Compound & Symmetry & measured & Method & Refractive index & Birefringence \\
\hline
hexagonal CCaO$_{3}$ & P6$_{3}$22 & CCaO3 (calcite): refractive index = 1.658 (at 589 nm, one index of a birefringent crystal); CCaO3 (calcite, R-3c): size of the birefringence = 0.18 (at 589 nm) & r²SCAN, of the electrons alone, at long wavelengths & 1.606 & 0.131 \\